Calculated properties

AgSi2BP4 (I-42m) was studied in r2SCAN, where its net magnetization equals 0.00 μB/atom. PoTe5 (Cmcm) was studied in rev-vdW-DF2, where its ρ equals 7.10 g/cm³ and its D(E_F) equals 0.579 per eV per atom. Within Boltzmann equation in r2SCAN+rVV10, NaGa3SnP4 (P3m1) (temperature: 300) is found to have a Tr(κ_L)/3 at 300 K from DFT (r2SCAN) and the Boltzmann transport equation of 8.89 W m-1 K-1, a vdW-corrected r2SCAN phonon thermal conductivity κ_ph in the direction of poorest heat conduction at 300 K of 1.81 W m-1 K-1, a r2SCAN+rVV10 anisotropy ratio (max/min) of the lattice thermal conductivity at 300 K of 6.8, a mean phonon Γ/ω (r2SCAN+vdW, 300 K) of 1.0 % and a coherence fraction κ_C/(κ_P + κ_C) at 300 K from r2SCAN BTE calculations of 0.77 %. Lu5YN6 (C2/m) (temperature: 300, grain: 50) was studied in r2SCAN, where its κ_L along c at 300 K (r2SCAN-BTE) equals 15.13 W m-1 K-1 and its proportion of κ_lat remaining with grain-boundary scattering in 50 nm grains at 300 K (r²SCAN meta-GGA) equals 47 %. Al2HfO5 (Cmcm) was studied in r2SCAN, where its calculated energy gap equals 5.82 eV. Within optB86b-vdW, PbSn2As2 (R-3m) is found to have an enthalpy of formation of -0.09 eV atom⁻¹. Within isotropic Eliashberg theory in r2SCAN, ScZrN2 (P-3m1) is found to have a superconducting transition temperature from isotropic Eliashberg theory of 6.5 K. Within r2SCAN, Be2GeCN4 (I-4) is found to have a V/N of 7.6 Å^3/atom.